First-principles data

Task: estimate the HSE06 on r2SCAN geometries result for an In atom (bonded to 5 O at 2.06 to 2.26 Å) in amorphous indium-zinc oxide (1:1 In:Zn) (defect-free, quenched sample 6) (remark: such values missed their lab check, which had only other elements; a learned potential made the glass).
Answer: QCC C_Q for In-115 352 MHz

Q: What does HSE06 on r2SCAN geometries give for an In atom (bonded to 5 O; 3.96 Å from the defect) at interstitial H (charge -1; as H on metal; nearest metals Ga at 1.6 Å, Zn at 1.8 Å, In at 2.5 Å, Zn at 2.7 Å and Ga at 3.1 Å) in amorphous multicomponent oxide with In, Ga and Zn cations in a mole ratio of 4:1:1 (remark: such values missed their lab check, which had only other elements; a learned potential made the glass; usually not the lowest form at this charge; includes a lasting rearrangement of the glass)?
A: The QCC C_Q for In-115 is 263 MHz.

Task: estimate the r2SCAN meta-GGA result for an In atom (with a share of the trapped electrons; neighbours O at 2.15, 2.20, 2.31 and 2.61 Å; nearest metal In at 2.87 Å; 5.34 Å from the defect) at interstitial H (charge -1; as a hydroxyl; nearest metals Ga at 2.4 Å, Zn at 2.5 Å, In at 2.6 Å, Zn at 2.8 Å and Zn at 2.8 Å) in amorphous In-Ga-Zn oxide (In:Ga:Zn = 1:3:2) (remark: such values missed their lab check, which had only other elements; a learned potential made the glass; metals trap two of the electrons, and in HSE06 such forms are almost never as stable as charge +1).
Answer: QCC C_Q for In-115 -406 MHz and EFG asymmetry parameter η 0.46

Task: estimate the r2SCAN meta-GGA result for an In atom (bonded to 5 O; to 6 O without the defect; 3.51 Å from the defect) at interstitial H (charge -1; as a hydroxyl; nearest metals In at 2.5 Å, In at 2.6 Å, In at 2.7 Å, Ga at 2.8 Å and Ga at 3.1 Å) in amorphous indium-gallium oxide (2:1 In:Ga) (remark: such values missed their lab check, which had only other elements; a learned potential made the glass; metals trap two of the electrons, and in HSE06 such forms are almost never as stable as charge +1; includes a lasting rearrangement of the glass).
Answer: QCC C_Q for In-115 171 MHz and EFG asymmetry parameter η 0.71